Rh3Ir7 (C2/m) / r2SCAN / compression modulus: 351 GPa
Mg$_5$RhIr$_2$ (Pbam) / r2SCAN / imaginary part of the interband dielectric function at 3 eV: 8.8 / imaginary part of the interband dielectric function at 5 eV: 5.4
Ba$_2$InTaS$_6$ (P2$_1$/c) / r²SCAN+rVV10 / C46: -3.0 GPa
Sr2PdPt2 (Immm) / r2SCAN / calculated energy band gap: 0.00 eV
RbSrNbS4 (P21/m) / r²SCAN+rVV10 / average electron effective mass: 1.40 m_0
Ni$_9$O$_{10}$ (P$\bar{1}$) / r²SCAN+U / compression modulus: 189 GPa
Sr2LaBiO6 (R-3) / r2SCAN / electric field gradient V$_{zz}$ at O: 8.08 ×10²¹ V/m² / η$_Q$(O): 0.29 / magnitude of e²qQ/h at the O site: 5.00 MHz / highest O NQR frequency: 1.48 MHz
C4H14Cl2N2O6Zn (C2/c) / r²SCAN+rVV10 shifted to the HSE06 gap / lowest photon energy with direct absorption coefficient α$_{dir}$ ≥ 1 μm⁻¹: 6.26 eV / calculated excess of the optical onset over the energy gap: 0.10 eV / lowest photon energy with direct absorption coefficient α$_{dir}$ ≥ 10 μm⁻¹: 7.08 eV / coefficient of direct absorption for 589 nm light: 0.00 per μm / ideal solar conversion efficiency of a 0.5 micron thick PV cell without phonon-assisted absorption: 0.0 %
Cs2KGeBr5 (Cmc21) / r²SCAN+rVV10 / hull distance: 41 meV/atom / cohesive energy of the solid: 3.09 eV per atom / ρ$_{calc}$: 3.90 g/cm^3
Mg$_2$Pd$_9$Bi (P4/mmm) / r2SCAN / σ$_{abs}$/V for a small spherical nanoparticle in water at λ = 400–700 nm: 14 μm²/μm³ / σ$_{abs}$/V for a small spherical nanoparticle in water at λ = 700–1350 nm: 4.1 μm²/μm³
La$_2$Mg$_4$NiPt (Amm2) / r2SCAN (remark: metallic, and in good metals electrons carry most of the heat) / bulk-to-shear modulus ratio: 2.40 / longitudinal wave speed c$_L$: 4.00 km s⁻¹ / transverse sound velocity: 2.07 km s⁻¹ / mean sound velocity v$_m$: 2.32 km s⁻¹ / θ$_D$: 243 K / minimum lattice thermal conductivity: 0.56 W/(m K)
HfRuAl3 (Pm-3m) / r2SCAN / 450 nm reflectance: 48 % / 550 nm reflectance: 50 % / 633 nm reflectance: 53 % / 650 nm reflectance: 54 %
Ti$_4$Ir$_5$In (P4/mmm) / r2SCAN / average volume of titanium atoms by Bader partitioning: 8.9 Å3 / average volume of iridium atoms by Bader partitioning: 20.8 Å3 / average volume of indium atoms by Bader partitioning: 14.3 Å3
MgTi$_4$GaC$_2$ (P$\bar{6}$m2) / r2SCAN / plasma frequency ω$_p$: 3.70 eV / rms band velocity at the Fermi level: 4.22 ×10⁵ m/s / product of electrical resistivity ρ and carrier mean free path λ: 16.1 ×10⁻¹⁶ Ω m² / smallest intraband plasma frequency: 1.72 eV / maximum plasma energy ħω_p: 4.37 eV / resistivity scaling figure of merit ρλ for the best axis: 12.1 ×10⁻¹⁶ Ω m²
CsLaPdO$_3$ (C2/m) / r2SCAN / average volume of cesium atoms by Bader partitioning: 31.9 Å3 / average volume of lanthanum atoms by Bader partitioning: 18.4 Å3 / average volume of palladium atoms by Bader partitioning: 17.1 Å3 / average volume of oxygen atoms by Bader partitioning: 13.6 Å3
PtPS (Pbcn) / r²SCAN+rVV10 shifted to the HSE06 gap / refractive index n along [100] at λ = 589 nm: 3.14 / n$_b$(589 nm): 3.62 / refractive index for 589 nm light polarised parallel to the c-axis: 3.60
Ba$_3$PbF$_8$ (I4/mmm) / r2SCAN / Ba 5p electron count per atom (filled states): 5.9 / occupied Ba 5p band centre relative to the VBM: -9.28 eV / Pb 6s electron count per atom (filled states): 1.9 / occupied Pb 6s band centre relative to the VBM: -4.21 eV / Pb 6p electron count per atom (filled states): 0.7 / occupied Pb 6p band centre relative to the VBM: -2.78 eV
SrGeP$_2$ (I$\bar{4}$2d) / r2SCAN / electric field gradient V$_{zz}$ at Sr: 5.93 ×10²¹ V/m² / η$_Q$(Sr): 0.00 / magnitude of e²qQ/h at the Sr site: 43.7 MHz / highest Sr NQR frequency: 7.29 MHz / electric field gradient V$_{zz}$ at Ge: 6.06 ×10²¹ V/m² / η$_Q$(Ge): 0.00
RbYIn$_2$Cl$_6$ (R3) / r²SCAN+rVV10 shifted to the HSE06 gap / lowest photon energy with direct absorption coefficient α$_{dir}$ ≥ 1 μm⁻¹: 4.40 eV / calculated excess of the optical onset over the energy gap: 0.18 eV / lowest photon energy with direct absorption coefficient α$_{dir}$ ≥ 10 μm⁻¹: 4.63 eV / coefficient of direct absorption for 589 nm light: 0.00 per μm / ideal solar conversion efficiency of a 0.5 micron thick PV cell without phonon-assisted absorption: 0.0 %
Ba$_2$Pd$_4$GeBi$_3$ (P$\bar{4}$m2) / r²SCAN+rVV10 / CIELAB lightness: 73 / a*: 12 / b* coordinate in CIELAB colour space: 20 / CIELAB chroma: 23
SrAgAu$_2$Al (I$\bar{4}$m2) / r2SCAN / worst-axis ρ$_{0λ}$: 21.7 ×10⁻¹⁶ Ω m²
CoHPO$_4$·H$_2$O (R$\bar{3}$) / r²SCAN+U / hull distance: 0.0 meV/atom / ρ$_{calc}$: 3.06 g/cm^3
Na$_4$FeRhO$_6$ (C2) / HSE06 / calculated direct band gap: 1.22 eV
Sc$_5$In$_2$Si (I4/mcm) / r2SCAN / smallest scandium–scandium separation d$_{min}$: 2.74 Å / smallest silicon–silicon separation d$_{min}$: 2.74 Å / d$_{NN}$(Sc–Si): 2.86 Å / d$_{NN}$(Sc–In): 2.95 Å
Sr3Cu4As4 (P-3m1) / r2SCAN / calculated energy band gap: 0.00 eV
Mg$_8$RhAg$_2$ (Immm) / r2SCAN / cell volume per atom: 19.2 Å³/atom
TiMoF6 (C2/m) / r²SCAN+U / d$_{NN}$(Ti–F): 1.93 Å / d$_{NN}$(Mo–F): 2.05 Å
La$_3$Ni$_2$Ge$_4$ (C2/m) / r2SCAN / ħω_p (intraband, unscreened): 2.46 eV / unscreened plasma energy (minimum over polarisation directions): 1.66 eV / energy of the lowest-lying plasmon: 13.65 eV / absorptance averaged over the solar spectrum in the opaque limit: 52 % / luminous transmittance T$_{lum}$ for a 10 nm thin film: 32 % / energy width ΔE of the hyperbolic window: 0.00 eV
Ti4SnSb2 (I-42d) / r2SCAN / absolute local spin moment on Ti including SOC: 0.47 Bohr magnetons
Pt2GeSi (Pmc21) / r2SCAN / ħω_p (intraband, unscreened): 4.53 eV / unscreened plasma energy (minimum over polarisation directions): 4.22 eV / energy of the lowest-lying plasmon: 19.39 eV / absorptance averaged over the solar spectrum in the opaque limit: 49 % / luminous transmittance T$_{lum}$ for a 10 nm thin film: 26 % / energy width ΔE of the hyperbolic window: 0.00 eV
LaY2Al3 (P4/mmm) / r2SCAN / electric field gradient V$_{zz}$ at La: -5.69 ×10²¹ V/m² / η$_Q$(La): 0.00 / magnitude of e²qQ/h at the La site: 28.4 MHz / highest La NQR frequency: 6.08 MHz / electric field gradient V$_{zz}$ at Y: 1.04 ×10²¹ V/m² / η$_Q$(Y): 0.00
LaNiIrAs$_2$ (P4/nmm) / r2SCAN / magnitude of e²qQ/h at the Ni site: 3.91 MHz / highest Ni NQR frequency: 1.95 MHz